{"formula": "gas-phase reaction HfCl3(OEt) → HfCl3(OH) + C2H4", "xc": "transition-state theory on CCSD(T)//PBE0-D3(BJ)", "remark": "not checked against measurements", "log10[k∞(200 °C)/s⁻¹]": -15.6, "log10[k∞(300 °C)/s⁻¹]": -10.4, "log10[k∞(400 °C)/s⁻¹]": -6.8}
{"formula": "Pd/Si-terminated Fe2P-type Pd2Si(0001) with 8.3 O atoms per nm², deposited at random and annealed", "case": "mean of 2 samples, cut with its top layer 1.75 Å above the next (Pd/Si) layer, termination variant 1, 145 Å² surface cell", "xc": "PBEsol + Boltzmann transport", "remark": "the same calculation in r2SCAN missed its lab check on pure metals", "fraction of drift momentum lost in surface scattering, 1 - p (0 if specular)": 0.635, "one surface's contribution to (ρ − ρ0)d in a thick film [μΩ cm nm]": 32.90}
{"formula": "the reaction Cu(hfac)(vtms)* → Cu(vtms)* + hfac* on Cu(111)", "case": "hfac: hexafluoroacetylacetonate, vtms: vinyltrimethylsilane, SiC5H12", "xc": "RPBE//rev-vdW-DF2", "remark": "the top lies below the separated reactants or products", "TS energy vs. gas-phase reactant [eV]": 0.83}
{"formula": "oxygen vacancy near the interface of a HfO₂/SiO₂ bilayer on (001)-oriented Si₀.₇₅Ge₀.₂₅ strained to the lattice parameter of Si", "case": "0.3 Å into the Si0.75Ge0.25 from interface 1, the upper (001) face of Si0.75Ge0.25 against SiO2, total charge 0, reaction: Si-Si + H2O → Si-OH + H-Si", "xc": "DFT-r2SCAN", "remark": "one path at one site in one model; not checked against measurements", "forward activation energy [eV]": 3.20, "energy of the transition state relative to the final state [eV]": 1.67, "energy of reaction (final minus initial state) [eV]": 1.53}